| Compound | Space group | Case | expt. | Method | Remark | Result |
|---|---|---|---|---|---|---|
| (100)-oriented La1 Pd2 Sb2 surface | P4/nmm, tetragonal | 9.3 Å thick film | - | DFT-r2SCAN | - | mean nearest-neighbor separation 2.732 Å; film thickness (nucleus to nucleus) 7.670 Å; shortest interatomic distance 2.580 Å |
| alpha-SnS | Pnma | - | formation enthalpy -102 kJ/mol | optB88-vdW | doubtful: it includes the strain energy of another functional's geometry | enthalpy of formation -0.63 eV/atom |
| (0001)-oriented alpha-gallia surface | R-3c, rhombohedral | 6.7 Å thick film | - | DFT-PBEsol | - | surface formation energy 1.02 J/m2 |
| (100)-oriented Co2 Si2 Ti1 V1 surface | Pmn2_1, orthorhombic | 5.4 Å thick film | - | DFT-r2SCAN | - | theoretical band gap 0.00 eV |
| triclinic ruthenium tetraphosphide | - | neutral P vacancy (V_P) (site 6 of 6), P-rich environment, 30 atoms per supercell | - | DFT-PBE | - | defect formation enthalpy ΔH_f 3.37 eV |
| (110)-oriented B2 HfRu surface | - | 13.8 Å thick film | - | DFT-PBE | - | work function Φ 4.28 eV |
| ordered Si0.5Ge0.375Sn0.125 | Pmm2, orthorhombic | neutral Ge vacancy (V_Ge) (next to 2 Ge and 2 Sn), 32-atom supercell, referenced to the pure elements | - | PET-MAD-S 1.6 (machine-learned potential) | - | defect formation enthalpy ΔH_f 1.83 eV |
| (010)-oriented O4 Ru1 W1 surface | Cmmm, orthorhombic | 6.8 Å thick film | - | DFT-PBEsol | - | mean nearest-neighbor separation 1.943 Å; film thickness (nucleus to nucleus) 6.264 Å; shortest interatomic distance 1.936 Å |